Computed values

With r²SCAN+rVV10, we obtain for glassy indium tin oxide (In₀.₉Sn₀.₁O₁.₅₅) (remark: a learned potential made the glass) a volumetric mass density of 6.857 g/cm^3, a modulus of elasticity of 113 GPa, a ⟨CN_cation⟩ of 5.65, an average bond distance of 2.149 Å and a formation energy E_f of -1.78 eV atom⁻¹.
Calculations on amorphous Al52Lu40Zr8 oxide with DFT-r2SCAN (remark: a learned potential made the glass) yield a static dielectric constant of 12.0.
With r²SCAN+D3, we obtain for glassy Ge–As–Sb–Se–S (18 at.% Ge, 27 at.% As, 10 at.% Sb, 8.6 at.% Se and 36.5 at.% S) (remark: a learned potential made the glass) an energy of formation of -0.112 eV atom⁻¹.
Calculations on glassy aluminum yttrium oxynitride (Al₀.₅₄Y₀.₄₆O₁.₂₄₅N₀.₁₇) with r²SCAN+rVV10 (remark: a learned potential made the glass) yield a volumetric mass density of 4.179 g/cm^3, a modulus of elasticity of 122 GPa, a ⟨CN_cation⟩ of 5.17, an average bond distance of 2.095 Å and a formation energy E_f of -3.26 eV atom⁻¹.
With DFT-HSE06, we obtain for amorphous Ge34Ga8Te58 (remark: a learned potential made the glass) a theoretical energy gap excluding band tails of 1.29 eV.
With r²SCAN with HSE06's shift, we obtain for glassy Ge–As–Te–Se (26 at.% Ge, 17 at.% As, 39 at.% Te and 18 at.% Se) (remark: a learned potential made the glass; this method failed a lab check: Tauc gap, between like materials) a theoretical E_Tauc of 0.742 eV.
With r²SCAN+rVV10, we obtain for glassy SiPOx (Si:P = 77:23) (remark: a learned potential made the glass) a volumetric mass density of 2.361 g/cm^3, a modulus of elasticity of 63.3 GPa, a ⟨CN_cation⟩ of 4.03, an average bond distance of 1.603 Å and a formation energy E_f of -2.78 eV atom⁻¹.
Calculations on amorphous Ge42As22S36 with r²SCAN with HSE06's shift (remark: a learned potential made the glass; this method failed a lab check: Tauc gap, between like materials) yield a theoretical E_Tauc of 0.889 eV.